DFT results

With r²SCAN+rVV10//rev-vdW-DF2, we obtain for the reaction SiCl3N(C(CH3)(NCH(CH3)2))(CH(CH3)2)* → iPr-amd* + SiCl3* on Ni/Si-terminated NiSi(010) (axes b < a < c) (iPr-amd: N,N'-diisopropylacetamidinate) (remark: not checked against measurements; a lower, chelated state may have been missed) an energy change of the surface reaction, each species adsorbed on its own of -1.57 eV.